DFT results

Q: What does r²SCAN give for ordered NiSb1.5P0.5 (Pm, #6)?
A: The D_calc is 7.39 g/cm^3, the E_hull (compound itself excluded from the hull) is 83 meV per atom, the cohesive energy is 3.57 eV atom⁻¹ and the density of states at the Fermi energy is 0.40 per eV per atom.